InSbSe3, neutral Sb-on-In antisite in a sheet, 35-atom cell, from the pure elements; r²SCAN+D4; defect formation enthalpy ΔH_f: 0.96 eV
ordered Sc2Cd0.5Zn0.5O4 (F-43m, No. 216), neutral missing oxygen atom (V_O) (next to 3 Sc and 1 Zn), 28-atom cell, from the pure elements; DFT-LDA (remark: doubtful: it includes the strain energy of another functional's geometry); defect formation enthalpy ΔH_f: 6.16 eV
AuAg8In3 (P3m1, No. 156), neutral gold-on-silver antisite defect (Au_Ag) (site 7 of 8), 48-atom cell, from the pure elements; r2SCAN meta-GGA; defect formation enthalpy ΔH_f: -0.21 eV
VWRu6 (P-6m2, No. 187), neutral missing ruthenium atom (Va_Ru) (site 1 of 2), 24-atom cell, from the pure elements; HSE06 hybrid DFT (remark: doubtful: it includes the strain energy of another functional's geometry); defect formation enthalpy ΔH_f: 2.30 eV